DFT results

Formula, Space group, System, Functional, Remark, Result
In6TeS2Se3, "Cm, monoclinic", "freestanding sheet, N = 2 layers", HISS, -, me* 0.19 m0
GaAl3As3Sb, P3m1, "(11-20) surface, 6.1 Å film", GGA-PBEsol, -, calculated min. direct gap 0.602 eV
Pt3In8Ga, Pm-3m, -, r²SCAN, -, volume 22.3 Å^3/atom
intermetallic YPtCuGa2, "P4/nmm, tetragonal", "substitutional Al on the Pt site, 1 out of 6", r²SCAN, -, energy of substitution 1.58 eV
yttrium bismuth oxide YBiO4, "P2/c, monoclinic", "(001) facet, 5.4 Å thick", r2SCAN+D3(BJ), -, CBM depth below vacuum 5.60 eV
tantalum niobium molybdenum phosphide Ta3Nb2Mo2P7, "P3m1, trigonal", "neutral Mo monovacancy (site 1 of 2), 42-atom host supercell, chemical potentials taken from the elemental phases", PET-MAD-S 1.6 (machine-learned potential), -, formation energy 1.95 eV
chromium aluminum phosphide Cr6AlP, "Pm-3, cubic", "neutral P monovacancy, supercell of 32 atoms", LDA, -, DOS within ~0.4 eV of EF 0.703 states/eV per atom
TaNb3C2N2, P-6m2, -, GGA-PBEsol, -, DOS within ~0.4 eV of EF 0.381 states/eV per atom
rubidium silver carbide RbAgC2, "P4/mmm, tetragonal", "(110) facet, 15.8 Å thick", HSE, -, calculated electronic band gap 3.57 eV
Ge2PtS2Te2, "C2/m, monoclinic", -, BEEF-vdW, doubtful: the gap is so narrow that the bands may be inverted, hole effective mass (harmonic mean over directions) 0.469 m0
bismuth tin arsenide Bi2Sn3As6, "Cm, monoclinic", "substitutional Al on the Sn site (site 1 of 3), 1 out of 9", GGA-PBEsol, -, DOS within ~0.4 eV of EF 0.295 states/eV per atom
manganese telluride MnTe2, "P-3m1, trigonal", "freestanding sheet, N = 3 layers", PBEsol+DMFT, -, largest screened d-shell local moment in the paramagnetic phase 3.308 μ_B; largest instantaneous d-shell magnetic moment 3.508 μ_B
Fe4CoGa2, R-3m, "Zn substituting for Fe (next to 3 Co, 7 Fe and 4 Ga), 1 in 16", HSE, -, DOS within ~0.4 eV of EF 0.329 states/eV per atom; spin polarization near the Fermi level -38.03 %; net spin magnetic moment per cell 47.69 μ_B; largest atomic spin magnetic moment 3.002 μ_B
Zn4SiGeO8, "I-4, tetragonal", -, WC, doubtful: it includes the strain energy of another functional's geometry, E_f -1.81 eV atom⁻¹
Mg2Pd3Sn3, P63/mcm, -, BLYP, -, DOS within ~0.4 eV of EF 0.338 states/eV per atom
Ti3Ni3GeSi2(10-10), "P-62m, hexagonal", 10.5 Å thick, LDA, -, workfunction 3.71 eV
Pd6Se7Cl, "P2_1/m, monoclinic", intermediate pair configuration, HSE, -, DOS within ~0.4 eV of EF 0.346 states/eV per atom
TmPd2Sn, Fm-3m, "(110) surface, 4.7 Å film", PBEsol+U, -, workfunction 3.05 eV
AgCuAlInTe4, "I-4, tetragonal", -, HSE, -, volume 30.7 Å^3/atom
In8P3As2Sb3, "Cm, monoclinic", "substitutional S on the P site (site 1 of 3), 1 out of 9", GGA-PBEsol, doubtful, energy of substitution -0.31 eV
PbFCl-type YOCl(100), -, 3.9 Å thick, HSE06@PBE, -, calculated min. direct gap 6.698 eV
lanthanum yttrium phosphide LaYP2, "P4/mmm, tetragonal", "neutral P monovacancy (next to 2 La and 4 Y), supercell of 32 atoms", r²SCAN, -, average outward relaxation of the first-neighbor shell around the defect 0.097 Å; max. displacement of host atoms 0.146 Å
lanthanum zirconium rhodium antimonide La2ZrRh4Sb3, "P-4m2, tetragonal", "neutral Zr-on-Rh antisite (site 3 of 3), supercell of 30 atoms", GGA-PBEsol, -, DOS within ~0.4 eV of EF 0.770 states/eV per atom
L10 VIr, P4/mmm, "Mo substituting for Ir, 1 in 16", GGA-PBEsol, -, DOS within ~0.4 eV of EF 1.003 states/eV per atom
niobium selenide Nb5Se2, "I4/mmm, tetragonal", "freestanding sheet, N = 2 layers", LDA, -, DOS within ~0.2 eV of EF 0.765 states/eV per atom
In5P3As2, R-3m, -, r²SCAN, -, E_f -0.12 eV atom⁻¹
mercury zinc telluride Hg2ZnTe3, "Cc, monoclinic", "(010) facet, 6.8 Å thick", HSE, -, calculated electronic band gap 1.69 eV
intermetallic NiAu4Cu2, "I4/mmm, tetragonal", -, PET-OMat-S (machine-learned potential), -, C44 62.19 GPa; ν_VRH 0.371
Cd3ZnSTe3, "Amm2, orthorhombic", "neutral Te monovacancy (next to 4 Cd), supercell of 32 atoms", sX-LDA, -, calculated largest spacing between adjacent energy levels near the Fermi level 1.393 eV; calculated energy of the lowest unoccupied state relative to the highest occupied state 1.393 eV
Tl2CdGeS4, "I-42m, tetragonal", -, r²SCAN, -, me* 0.44 m0
intermetallic Co2NiCu(11-20), "R3m, rhombohedral", 3.7 Å thick, GGA-PBEsol, -, surface energy per unit area 2.61 J m-2
CdInAsS(11-20), "R3m, rhombohedral", 12.7 Å thick, r²SCAN, -, surface energy per unit area 0.49 J m-2